First-principles data

| crystal | space group | system | functional | remark | result |
|---|---|---|---|---|---|
| Y3CoI3 | I4_132, No. 214 | no spin | r2SCAN+rVV10 | - | D_calc 5.57 g/cc; E_coh per atom 4.16 eV atom⁻¹; density of states at the Fermi level 0.532 per eV per atom |
| Ti3GeO8 | C222 | (110) surface | DFT (r2SCAN) | - | γ_surf 1.02 J/m2 |
| YSc3Hf5Ge8Se24 | Cm | - | r2SCAN+D4 | - | E_form -1.12 eV atom⁻¹ |
| pyrite-type PtP2 | - | (100) slab | DFT (r2SCAN) | - | E_vac − E_VBM 5.58 eV |
| GdLuO3 | R-3, No. 148 | - | DFT (r2SCAN) | - | net spin moment 0.00 μB/atom |
| Na7O3(OH) | R3m, No. 160 | - | r2SCAN+rVV10 | - | V/N 13.7 Å3/atom |
| Sr4TiO6 | R-3c, No. 167 | - | hybrid DFT (HSE06) | - | calculated minimum direct band gap 4.67 eV |
| ScZr5N6 | C2/m, No. 12 | - | DFT (r2SCAN) | - | D_calc 6.79 g/cc; energy relative to the most stable decomposition products 7 meV per atom; E_coh per atom 7.10 eV atom⁻¹; density of states at the Fermi level 0.28 per eV per atom |
| PtZn2Ga | P4/mmm | - | r2SCAN+rVV10 | - | bulk elastic modulus 151 GPa |
| LiW8Si16N32 | Cm | - | DFT (r2SCAN) | - | E_form -1.07 eV atom⁻¹ |
| BaThPt4 | F-43m, No. 216 | (110) slab | DFT (r2SCAN) | perhaps lowered by a distortion | γ_surf 0.87 J/m2 |
| Mo16Co16Ga15 | I-43m | - | DFT (r2SCAN) | - | bulk elastic modulus 198 GPa |
| FeSi15H14 | P1, No. 1 | - | DFT (r2SCAN) | - | E_form 0.09 eV atom⁻¹ |
| Na2AgAuO2 | Fmmm, No. 69 | (001) slab | DFT (r2SCAN) | - | γ_surf 0.42 J/m2 |
| Na2ZnSiSe3S | P-4m2, No. 115 | - | hybrid DFT (HSE06) | - | calculated band gap E_g 3.17 eV |
| Nb3W2Si3C | P6_3/mcm, No. 193 | (11-22) slab | r2SCAN+rVV10 | - | γ_surf 2.65 J/m2 |
| α-quartz SiO2 | - | lithium interstitial defect | r2SCAN, against HSE06's band edges | - | depth of the donor charge transition level from the CBM 1.41 eV; deepest defect energy level (above the VBM or below the CBM, whichever is closer) 1.41 eV |
| EuCoP | P6_3/mmc, No. 194 | - | DFT (r2SCAN) | - | bulk elastic modulus 90 GPa |
| ordered Ga0.5Al0.5N | Pmc2_1, No. 26 | - | an optimally tuned hybrid with spin-orbit coupling | - | calculated band gap E_g 5.00 eV |
| FeNi2Te | I4/mmm, No. 139 | (001) slab, slab: large | DFT (r2SCAN) | - | O adsorption energy (r2SCAN) 2.36 eV |
| HfTi2N3 | P6_3/mmc, No. 194 | - | DFT (r2SCAN) | - | bulk elastic modulus 282 GPa |
| HfMnAs2 | P-3m1 | - | DFT (r2SCAN) | the magnetic order is undecided | maximum on-site magnetic moment 3.98 Bohr magnetons; volume magnetization μ_0M 0.65 T; absolute value of the spin polarization at E_F 3 %; FM stabilisation energy against the most favourable competing order 2 meV per magnetic atom |
| LuBiS3 | Pnma, No. 62 | - | r2SCAN+rVV10 | - | G 30 GPa; Young's modulus 79 GPa |
| CrAl2C2 | C2, No. 5 | - | DFT (r2SCAN) | - | net spin moment 0.00 μB/atom |
| Ta2W6CoAl | Pmma, No. 51 | - | DFT (r2SCAN) | - | G 121 GPa; Young's modulus 314 GPa |
| PbCd3Si2O9 | P2_1/c, No. 14 | - | hybrid DFT (HSE06) | - | calculated band gap E_g 2.33 eV |
| ScZr4N5 | I4/m | - | DFT (r2SCAN) | - | bulk elastic modulus 255 GPa |
| ordered Sn0.25Ge0.75O2 | Cmmm, No. 65 | - | hybrid DFT (HSE06) | - | calculated minimum direct band gap 3.27 eV; calculated band gap including spin-orbit coupling 3.27 eV |
| Ta2NbCo3Si3 | Pnma, No. 62 | (121) slab, no spin | DFT (r2SCAN) | - | γ_surf 2.90 J/m2 |
| SiTeSe | Cc, No. 9 | - | r2SCAN with spin-orbit coupling | - | r2SCAN spin splitting at the conduction band minimum 11 meV; valley splitting at the valence band maximum (r2SCAN) 0.000 meV |
| Li12Mg5Zn4S15 | Imm2, No. 44 | - | DFT (r2SCAN) | - | bulk elastic modulus 56 GPa |
| AlTi2Se4 | P21/m | - | r2SCAN+rVV10 | - | D_calc 4.84 g/cc; energy relative to the most stable decomposition products 41 meV per atom; E_coh per atom 4.68 eV atom⁻¹; density of states at the Fermi level 0.33 per eV per atom |